DFT results

Calculations on bis(tert-butylimido)bis(dimethylamido)molybdenum adsorbed on a full inhibitor layer of 3-hexyne (bound by hexyne → C6H9* + ½ H2; 3.4 per nm²) on pristine W(110) (1.48 nm² cell, gas at 10 Pa) with transition-state theory on rev-vdW-DF2//r2SCAN+rVV10 (remark: not checked against measurements; its electronic state is in doubt; with estimated vibrations) yield a log10 θ<sub>mol</sub>,eq (fractional, non-reactive) at 250 °C of -9.8.

Calculations on MoCl5 adsorbed on a full inhibitor layer of methanesulfonic acid (bound by MeSO3H + OH* → CH3SO3* + H2O; 3.6 per nm²) on a-Al<sub>2</sub>O<sub>3</sub> (7.2 OH/nm²) (1.11 nm² cell, gas at 10 Pa) with transition-state theory on HSE06-D3(BJ)//r2SCAN+rVV10 (remark: not checked against measurements; one patch of a glass that a learned potential made; the slab has a lower form; with estimated vibrations) yield a log10 θ<sub>mol</sub>,eq (fractional, non-reactive) at 400 °C of -6.9.

Calculations on (1-ethyl-1,4-cyclohexadiene)(ethylbenzene)ruthenium adsorbed on a full inhibitor layer of (dimethylamino)trimethylsilane (bound by SiMe3(NMe2) + H* → SiC3H9* + C2H7N; 2.8 per nm²), less one molecule per cell, on a-SiO<sub>2</sub> (4.1 OH/nm²) (1.45 nm² cell, gas at 10 Pa) with transition-state theory on optB88-vdW//r2SCAN+rVV10 (remark: not checked against measurements; one patch of a glass that a learned potential made; the slab has a lower form; with estimated vibrations) yield a log10 θ<sub>mol</sub>,eq (fractional, non-reactive) at 250 °C of -5.0.

Calculations on MoO2Cl2 adsorbed on a full inhibitor layer of pyridine (bound by pyridine → pyridine*; 2.5 per nm²) on bare Ru(0001) (1.57 nm² cell, gas at 10 Pa) with transition-state theory on optB88-vdW//r2SCAN+rVV10 (remark: not checked against measurements; the inhibitors move aside, over an unknown barrier; with estimated vibrations) yield a log10 θ<sub>mol</sub>,eq (fractional, non-reactive) at 400 °C of -0.2.

Calculations on tetrakis(dimethylamido)hafnium adsorbed on a full inhibitor layer of butyltrihydroxysilane (bound by Si(nBu)(OH)3 + NH2* → SiC4H11O3* + NH3; 3.4 per nm²), less one molecule per cell, on amorphous Si<sub>3</sub>N<sub>4</sub>, surface groups: 4.3 NH<sub>2</sub>/nm² + 4.3 NH/nm² (1.16 nm² cell, gas at 10 Pa) with transition-state theory on rev-vdW-DF2//r2SCAN+rVV10 (remark: not checked against measurements; one patch of a glass that a learned potential made; the reference layer relaxed to a lower form; the slab has a lower form; with estimated vibrations) yield a log10 θ<sub>mol</sub>,eq (fractional, non-reactive) at 250 °C of -4.6.